First-principles data

[the RPA on a reaction (on r2SCAN's orbitals)] rhombohedral Cu3TaSe3S [No. 160]: RPA-calculated energy liberated on incorporation of O2 = 5.51 eV per molecule
[the RPA on a reaction (on r2SCAN's orbitals)] HgAs2S4 [C2], reaction: uptake_O2: RPA-calculated energy liberated on incorporation of O2 = 4.04 eV per molecule
[the RPA on a reaction (on r2SCAN's orbitals, with some energies from r2SCAN)] B1 scandium arsenide, reaction: uptake_O2 (remark: with the correction of another form of a product): RPA-calculated energy liberated on incorporation of O2 = 8.98 eV per molecule